At the HSE06 (relaxed in HSE06) level, an interstitial O2 molecule in amorphous In-Ga oxide (In:Ga = 1:1) (remark: a learned potential made the glass; not checked against measurements, and a related check on crystals missed) shows a standard deviation among sites neighboring voids of the 0/-2 charge-state transition level of 0.25 eV, a standard deviation among sites neighboring voids of the 0/-1 charge-state transition level of 0.28 eV and a standard deviation among sites neighboring voids of the -1/-2 charge-state transition level of 0.41 eV.
According to HSE, an interstitial O2 molecule in amorphous In-Ga-Zn oxide (In:Ga:Zn = 3:2:1) (remark: a learned potential made the glass; not checked against measurements, and a related check on crystals missed) has a standard deviation among sites neighboring voids of the 0/-2 charge-state transition level of 0.24 eV, a standard deviation among sites neighboring voids of the 0/-1 charge-state transition level of 0.40 eV and a standard deviation among sites neighboring voids of the -1/-2 charge-state transition level of 0.22 eV.